Simulation summary

With r2SCAN, we obtain for CdTeO4 in P2/c a valence-band separation Ev1 − Ev2 of 0.29 eV.